{"formula": "monoclinic MoAs2", "sg": "No. 12", "case": "relaxed using the r2SCAN functional, b the shortest axis and a the longest", "xc": "r²SCAN + Boltzmann transport with a constant mean free path", "remark": "not checked against measurements", "transverse orbital magnetoresistance Δρ/ρ at Bλ = 100 T nm (averaged over three axes) [%]": 1.1, "transverse orbital magnetoresistance Δρ/ρ at Bλ = 1000 T nm (averaged over three axes) [%]": 41, "longitudinal orbital MR (three-axis average, field × mean free path = 100 T nm) [%]": 0.59, "longitudinal orbital MR (three-axis average, field × mean free path = 1000 T nm) [%]": 19}
{"formula": "Mo(NH2)(OH)* decomposition to MoO(NH2)* + H* over Mo/N-terminated β-Mo2N(001)", "xc": "harmonic transition-state theory on RPBE//rev-vdW-DF2", "remark": "the program warned about an electronic state", "lg(k_fwd/s⁻¹) at 200 °C": 5.4, "lg(k_fwd/s⁻¹) at 300 °C": 6.8, "lg(k_fwd/s⁻¹) at 400 °C": 7.7}
{"formula": "MoOBr on Mo(321)", "xc": "detailed balance with unit sticking on RPBE//rev-vdW-DF2", "remark": "the same calculation in rev-vdW-DF2 missed its lab check on binding energies; some starts fell apart, so it may be short-lived", "log10 of the thermal desorption rate constant k_des in s⁻¹ at 200 °C": -39.6, "log10 of the thermal desorption rate constant k_des in s⁻¹ at 300 °C": -29.5, "log10 of the thermal desorption rate constant k_des in s⁻¹ at 400 °C": -22.4}
{"formula": "hydroxyl-covered monoclinic HfO2(001) with 7.6 bridged OH groups per nm²", "case": "gain peak (mostly the O-H stretch of weakly hydrogen-bonded OH bonded to two Hf) in the infrared difference spectrum (after less before, reacting groups only, field normal to the surface, 20 cm-1 line width) of the step O-H* + HfCl4 → O-HfCl3* + HCl, 1.1 nm² surface cell", "xc": "r²SCAN+rVV10", "remark": "not checked against measurements; the product may have lower forms", "IR intensity increase ΔI per cell, as one line of the same peak height [km/mol]": 56}